DFT results

With r2SCAN+DMFT at 600 K with a fixed double counting, paramagnetic, with an assumed rate for phonons, we obtain for FeNi7 in Fm-3m a DMFT resistivity at 600 K of 50 micro-ohm cm.

With r2SCAN+DMFT at 600 K with a fixed double counting, paramagnetic, with an assumed rate for phonons, we obtain for ErGe2Mn2 in I4/mmm a DMFT resistivity at 600 K of 282 micro-ohm cm and a DMFT thermopower in the paramagnetic state at 600 K of 4 uV/K.

With r2SCAN+DMFT at 600 K with a fixed double counting, paramagnetic, with an assumed rate for phonons, we obtain for Co3Ir in Pm-3m (remark: with mostly assumed scattering) a DMFT resistivity at 600 K of 19 micro-ohm cm and a S (DMFT, 600 K) of 0.2 uV/K.

With r2SCAN+DMFT at 600 K with a fixed double counting, paramagnetic, with an assumed rate for phonons, we obtain for Nb2MnFe3 in P63/mmc a DMFT resistivity at 600 K of 75 micro-ohm cm.